Calculated properties

At the r²SCAN+rVV10 level, AlO(OH) (space group P21) shows an energy of exfoliation of 29.0 meV/Å². At the r²SCAN+U level, BaFe3TiO7 (space group P312) shows a net magnetization of 0.00 μB/atom.